DFT results

We ran HSE06 on CuGaGeS4 in I-4 and found that its calculated band gap is 2.75 eV.
We ran r2SCAN+U on Ca5MnO6 in C2/m and found that its calculated band gap is 3.46 eV.